wurtzite CdO in P63mc, +2% uniaxial strain along [1-100]
functional: PBEsol
energy relative to the unstrained cell: 0.924 meV/atom
uniaxial stress, positive in tension: 0.954 GPa

InAlBP3 in Pmn21
functional: r2SCAN
hole mass (harmonic mean over directions): 0.277 m_e

dicopper tin trisulfide in Imm2, #44, +2% biaxial strain parallel to (001), zero out-of-plane strain
functional: PBEsol
density of states within about 0.2 eV of the Fermi level: 0.088 states/eV per atom
energy relative to the unstrained cell: 7.946 meV/atom
mean in-plane stress, positive in tension: 3.102 GPa

ordered Sn0.5Ge0.5 in Imm2, #44
functional: SevenNet-l3i5 (machine-learned potential)
lowest optical phonon at the zone centre (negative if imaginary): 44.94 cm⁻¹

ordered YTiSi0.25Ge0.75 in I4mm, #107
functional: PBEsol
bulk modulus: 95 GPa

AlInGa2As3Sb in Amm2
functional: r2SCAN
volume: 25.7 Å³ per atom

CsKMnF2Cl4 in I-4m2, #119
functional: DD-r2SCANH
computed band gap: 3.35 eV

RbBC in P63/mmc, #194
functional: PBEsol
volume: 12.5 Å³ per atom

LuTaO4 in I41/a
functional: HSE06
computed smallest direct gap: 6.156 eV
hole mass (harmonic mean over directions): 1.931 m_e

Ta2WNb2C5 (tantalum tungsten niobium carbide) in P3m1, #156
functional: PET-OMat-S (machine-learned potential)
formation energy: -0.20 eV per atom

Rh-Cu compound RhCu in Pm-3m, #221
functional: HSE06
volume: 12.9 Å³ per atom

ordered ScSe0.5Te0.5 in R3m, #160
functional: PBEsol
lowest optical phonon at the zone centre (negative if imaginary): 125.7 cm⁻¹
resistivity from phonons at 300 K (in the basal plane): 52.26 μΩ cm
resistivity from phonons at 300 K (along c): 83.19 μΩ cm
electron-phonon coupling constant λ: 0.331
electrons' mean free path at 300 K: 4.068 nm